DFT results

According to r2SCAN meta-GGA, TbCo4B in P6/mmm has a total magnetic moment μ_tot excluding 4f electrons of 4.44 μB per formula unit, a magnetization excluding 4f moments of 0.70 T and a percent spin polarization at the Fermi level excluding 4f moments of -28.
At the r2SCAN meta-GGA level, orthorhombic SrLaNi2Ge4 (strontium lanthanum nickel germanide) in Amm2, No. 38 shows a magnitude of the La quadrupole coupling constant of 19.9 MHz and a max. NQR freq. (La) of 3.94 MHz.
At the r2SCAN+rVV10 level, monoclinic Y6TeSe5 in C2/m, No. 12 shows a Fermi-level DOS projected onto Y 4d orbitals (per eV per Y atom) of 0.70, a Fermi-level DOS projected onto Te 5s orbitals (per eV per Te atom) of 0.006, a Fermi-level DOS projected onto Te 5p orbitals (per eV per Te atom) of 0.080 and a Fermi-level DOS projected onto Se 4p orbitals (per eV per Se atom) of 0.063.
According to r2SCAN meta-GGA, orthorhombic NaCuZrSe2S in Cmcm, No. 63 has an electric field gradient Vzz at Na of 0.176 ×10²¹ V/m², an EFG asymmetry parameter η at the Na site of 0.02, a magnitude of the Na quadrupole coupling constant of 0.443 MHz, a max. NQR freq. (Na) of 0.221 MHz, an electric field gradient Vzz at Cu of 1.81 ×10²¹ V/m² and an EFG asymmetry parameter η at the Cu site of 0.50.